Computed values

* amorphous 1:1:2 indium-gallium-zinc oxide, H atom (neighbours Zn at 1.63 Å (which has 3 O), Zn at 1.82 Å (3 O); nearest O at 2.77 and 2.79 Å) at an O vacancy holding one H (charge 0; as H on metal; the missing O was bonded to 1 In and 2 Zn; nearest metals Zn at 1.7 Å, Zn at 2.0 Å, In at 2.3 Å, Zn at 3.0 Å and Zn at 3.1 Å): HSE06 on r2SCAN geometries (remark: not checked against measurements; a learned potential made the glass; this form is never the stable one in HSE06) ¹H isotropic hyperfine parameter a 35.2 MHz, principal ¹H hyperfine coupling constant of least magnitude 32.2 MHz, ¹H hyperfine interaction along the principal axis of second-strongest coupling 32.9 MHz, ¹H HFCC (largest-magnitude principal component) 40.3 MHz